Computed values

Within r2SCAN, an O atom (bonded to 1 In and 2 Ga; 2.97 Å from the defect) at an O vacancy (charge 0; the missing O was bonded to 1 In and 1 Ga; nearest metals In at 1.6 Å, Ga at 1.6 Å, In at 3.2 Å, Zn at 3.6 Å and Ga at 3.8 Å) in a-InGaZnO4 (low density, 4.75 g/cc) (remark: such values missed their lab check; a learned potential made the glass) is found to have a C_Q (e²qQ/h) of ¹⁷O of 6.30 MHz and an asymmetry η_Q of the quadrupole coupling tensor of 0.47.